Computed values

compound; space group; case; theory; result
TlHg; -; thin film exposing the (110) face, t ≈ 11 Å, outermost Hg atoms replaced with Zn; HSE06; E_vac − E_F 3.7 eV
AuAsTe4(010) surface; C2/m, #12; 8.4 Å thick film; BLYP; E_vac − E_F 4.0 eV
SnIr2Sr2(100) surface; C2/c, #15; 9.9 Å thick film; HSE06; mean density of states in a window of roughly ±0.2 eV centred on E_F 0.532 states/eV per atom
Mo3NbS4Se4; Cm, #8; freestanding sheet, N = 2 layers; rVV10; E_vac − E_F 5.7 eV